DFT results

low-density amorphous structure of InGaZnO4 at 4.75 grams per cubic centimetre, O atom (bonded to 1 Ga and 2 Zn; 2.74 Å from the defect) at an O vacancy holding one H (charge -1; as H on metal; the missing O was bonded to 1 In and 3 Zn; nearest metals Zn at 1.7 Å, In at 2.0 Å, Zn at 2.3 Å, Zn at 3.1 Å and Zn at 3.2 Å)
functional: r²SCAN
remark: such values missed their lab check; a learned potential made the glass; it may ionize in a larger cell; metals trap two of the electrons, and in HSE06 such forms are almost never as stable as charge +1
¹⁷O NMR quadrupolar coupling parameter C_Q: 5.52 MHz
η_Q: 0.48